Compound; Space group; Theory; B0 [GPa]
ordered LaIn0.2Ga0.8; P4/mmm, No. 123; r²SCAN; 55